Within r2SCAN+rVV10, the (10-10) surface of RbScO2 [P63/mmc] is found to have a surface formation energy of 0.91 J m-2.
a (410)-oriented LiGaO2 surface [Pnma] was studied in r2SCAN+rVV10, where its surface formation energy equals 1.52 J m-2.
Within r2SCAN, a (11-26)-oriented Zr4CuAl7 surface [R-3m] is found to have a surface formation energy of 1.90 J m-2.
Within r2SCAN, a (010)-oriented Al5Si18C20PN4 surface [P1] is found to have a surface formation energy of 2.94 J m-2.
a (10-14)-oriented Ta8Nb4N11 surface [R-3m] was studied in r2SCAN, where its surface formation energy equals 2.87 J m-2.
Within r2SCAN, a (111)-oriented Ta2Nb2WRe3 surface [Pn-3m] is found to have a surface formation energy of 3.53 J m-2.
Within r2SCAN+rVV10, a (100)-oriented MgCdTe2 surface [P-4m2] is found to have a surface formation energy of 0.42 J m-2.
The (0001) surface of Ti2Ta2C2Bi [P63/mmc] was studied in r2SCAN, where its surface formation energy equals 0.24 J m-2.
Within r2SCAN, the (111) surface of NiGa2 [I4/mmm] (no spin) is found to have a surface formation energy of 1.30 J m-2.
a (10-11)-oriented Al3W4N8 surface [P6_3/mmc] was studied in r2SCAN, where its surface formation energy equals 2.15 J m-2.
a (01-18)-oriented TaVO3 surface [R3c] was studied in r2SCAN, where its surface formation energy equals 1.46 J m-2.
The (-321) surface of Hf2Ta4Rh7Sb7 [P1] was studied in r2SCAN (remark: may be polar), where its surface formation energy equals 1.77 J m-2.
The (014) surface of Ti6TaSnO [Pmn21] was studied in r2SCAN, where its surface formation energy equals 1.89 J m-2.
a (203)-oriented Se5S surface [C2] was studied in r2SCAN+rVV10, where its surface formation energy equals 0.22 J m-2.
a (110)-oriented Zr2Ni3Si4 surface [Cmce] (non-spin-polarized) was studied in r2SCAN, where its surface formation energy equals 2.02 J m-2.
a (010)-oriented Hf2ZrN surface [Cmmm] was studied in r2SCAN, where its surface formation energy equals 2.57 J m-2.
Within r2SCAN+rVV10, a (102)-oriented Mg3ZnSe4 surface [I-42m] is found to have a surface formation energy of 0.61 J m-2.
a (21-30)-oriented ThTc3B2 surface [P6/mmm] was studied in r2SCAN, where its surface formation energy equals 2.23 J m-2.
Within r2SCAN, the (100) surface of Sc7Ga(AsO4)8 [C2/m] is found to have a surface formation energy of 0.92 J m-2.
a (10-11)-oriented Pt3Sn surface [P-6m2] was studied in PBEsol, where its surface formation energy equals 1.51 J m-2.
Within r2SCAN, a (11-20)-oriented kappa-phase Hf9Mo4Ge surface is found to have a surface formation energy of 2.24 J m-2.
Within r2SCAN, a (001)-oriented LaCoGe surface [P4/nmm] is found to have a surface formation energy of 0.43 J m-2.
a (100)-oriented GdTiO3 surface [Pnma] was studied in r2SCAN, where its surface formation energy equals 1.33 J m-2.
a (10-1)-oriented Cs3TiS3 surface [C2/m] was studied in r2SCAN, where its surface formation energy equals 0.23 J m-2.